Calculated properties

formula & space group & functional & density of states at the Fermi level with spin-orbit coupling [per eV per atom] \\
\hline
KZr2Te4 & C2/m & r²SCAN+rVV10 & 0.41 \\